Simulation summary

Q: What does isotropic Eliashberg theory in PBEsol give for cubic Pb₆InNa (Fm-3m)?
A: The Tc (isotropic Migdal–Eliashberg) is 3.0 K.

Task: estimate the isotropic Eliashberg theory in PBEsol result for Ti4RhC3 (R-3m).
Answer: Tc (isotropic Migdal–Eliashberg) 0.0 K

Task: estimate the isotropic Eliashberg theory in PBEsol result for TaRh3H (Pm-3m).
Answer: Tc (isotropic Migdal–Eliashberg) 0.0 K

In the lab, Re2Zr (C14, P63/mmc) shows a superconducting temperature of 5.9 K.
Task: estimate the isotropic Eliashberg theory in r2SCAN result for cubic Re₂Zr (Fd-3m).
Answer: Tc (isotropic Migdal–Eliashberg) 17.5 K